Computed values

Q: What does HSE06 ΔSCF on r2SCAN geometries give for a cadmium–vacancy defect pair (Cd_In–v_P) in zinc-blende InP (charge +2, atom: P with 1 Cd at 2.48 Å and 3 In at 2.53 to 2.57 Å, 2.5 Å from the defect) (remark: such values missed their lab check, which had only other elements; one k-point can split like atoms by about 0.3 eV)?
A: The core-level P 2p binding-energy shift (relative to the perfect crystal) is 0.23 eV.